| crystal | space group | functional | result | observed |
|---|---|---|---|---|
| CsRhO2 | C2/m | r2SCAN+rVV10 | density 4.89 g cm⁻³; E_coh per atom 4.21 eV/atom; electronic DOS g(E_F) 0.063 per eV per atom | - |
| CaCo2Ge2 | I4/mmm | DFT (PBE) | density 6.15 g cm⁻³; decomposition energy ΔE_d (compound minus competing phases) -52 meV atom⁻¹; E_coh per atom 4.35 eV/atom; electronic DOS g(E_F) 0.42 per eV per atom | - |
| CsNaSiO3 | R3m | r2SCAN meta-GGA | density 3.10 g cm⁻³; E_coh per atom 4.81 eV/atom | - |
| KNi2GeP | Pnma | r2SCAN+rVV10 | density 4.41 g cm⁻³; decomposition energy ΔE_d (compound minus competing phases) 53 meV atom⁻¹; E_coh per atom 4.06 eV/atom; electronic DOS g(E_F) 0.38 per eV per atom | - |
| Ba3Fe2O7 | Cmcm | r2SCAN+U | density 6.31 g cm⁻³; decomposition energy ΔE_d (compound minus competing phases) 24 meV atom⁻¹; electronic DOS g(E_F) 0.11 per eV per atom | - |
| MgPdIn | Pm | r2SCAN+rVV10 | density 6.65 g cm⁻³; E_coh per atom 3.40 eV/atom; electronic DOS g(E_F) 0.367 per eV per atom | - |
| Cs2OsI6 | I4/mmm | r2SCAN meta-GGA | density 5.21 g cm⁻³; decomposition energy ΔE_d (compound minus competing phases) 45 meV atom⁻¹; E_coh per atom 2.70 eV/atom | - |
| Co5(PO4)3 | P1 | r2SCAN meta-GGA | density 3.53 g cm⁻³; E_coh per atom 5.11 eV/atom; electronic DOS g(E_F) 0.219 per eV per atom | - |
| LuMg3 | P63/mmc | r2SCAN meta-GGA | density 4.28 g cm⁻³; decomposition energy ΔE_d (compound minus competing phases) 14 meV atom⁻¹; E_coh per atom 2.39 eV/atom; electronic DOS g(E_F) 0.78 per eV per atom | - |
| βII-Li3VO4 | - | r2SCAN meta-GGA | density 2.69 g cm⁻³; decomposition energy ΔE_d (compound minus competing phases) -154 meV atom⁻¹; E_coh per atom 5.15 eV/atom | - |
| FeOF | P21/c | r2SCAN+U | density 4.58 g cm⁻³; decomposition energy ΔE_d (compound minus competing phases) 14 meV atom⁻¹ | FeOF (rutile, P42/mnm): density = 4.53 g/cm³ (directly observed density) |
| Mn3SbN | P-4m2 | r2SCAN meta-GGA | density 6.70 g cm⁻³; decomposition energy ΔE_d (compound minus competing phases) 30 meV atom⁻¹; E_coh per atom 3.76 eV/atom; electronic DOS g(E_F) 0.15 per eV per atom | - |
| chalcopyrite ZnGeAs2 | I-42d | DFT (PBE) | density 5.09 g cm⁻³; decomposition energy ΔE_d (compound minus competing phases) -47 meV atom⁻¹; E_coh per atom 2.86 eV/atom; electronic DOS g(E_F) 0.00 per eV per atom | density = 5.26 g/cm³ (298 K, pycnometry) |
| BeCr12GeO21 | R3 | HSE06 hybrid DFT | density 5.20 g cm⁻³ | - |
| Si4O7(OH)2 | P21 | r2SCAN+rVV10 | density 2.28 g cm⁻³; decomposition energy ΔE_d (compound minus competing phases) 32 meV atom⁻¹; E_coh per atom 5.93 eV/atom | - |
| Sc2Ti2PtB5 | Cmcm | r2SCAN meta-GGA | density 6.37 g cm⁻³; decomposition energy ΔE_d (compound minus competing phases) 72 meV atom⁻¹; E_coh per atom 6.43 eV/atom; electronic DOS g(E_F) 0.22 per eV per atom | - |
| monoclinic YO(OH) | - | r2SCAN+rVV10 | density 4.63 g cm⁻³; decomposition energy ΔE_d (compound minus competing phases) -26 meV atom⁻¹; E_coh per atom 6.01 eV/atom | - |
| Na2CrO3 | C2/m | r2SCAN+U | density 3.86 g cm⁻³; decomposition energy ΔE_d (compound minus competing phases) 56 meV atom⁻¹ | - |
| BaCeO3 | Pnma | DFT (PBE) | density 6.21 g cm⁻³; decomposition energy ΔE_d (compound minus competing phases) -39 meV atom⁻¹; E_coh per atom 6.29 eV/atom | density = 6.355 g/cm³ (perovskite type, X-ray cell volume) |
| Fe3Ir4Al | Im-3m | r2SCAN meta-GGA | density 14.92 g cm⁻³; decomposition energy ΔE_d (compound minus competing phases) -8 meV atom⁻¹; E_coh per atom 6.18 eV/atom; electronic DOS g(E_F) 0.11 per eV per atom | - |
| NbFe4Al5 | Amm2 | DFT (PBEsol) | density 5.95 g cm⁻³; electronic DOS g(E_F) 0.27 per eV per atom | - |
| Li2SrAs2 | I4/mmm | DFT (PBE) | density 4.02 g cm⁻³; decomposition energy ΔE_d (compound minus competing phases) -9 meV atom⁻¹; E_coh per atom 3.01 eV/atom; electronic DOS g(E_F) 0.13 per eV per atom | - |
| rhombohedral La2Ni7 | - | r2SCAN meta-GGA | density 8.66 g cm⁻³; decomposition energy ΔE_d (compound minus competing phases) -1 meV atom⁻¹; E_coh per atom 4.75 eV/atom; electronic DOS g(E_F) 0.66 per eV per atom | La2Ni7 (Ce2Ni7 type, P63/mmc): density = 8.345 g/cm³ (single crystal, 293 K, X-ray density, single-crystal X-ray diffraction) |
| Ni2Se3S | P21 | r2SCAN+rVV10 | density 5.99 g cm⁻³; decomposition energy ΔE_d (compound minus competing phases) 99 meV atom⁻¹; E_coh per atom 3.78 eV/atom | - |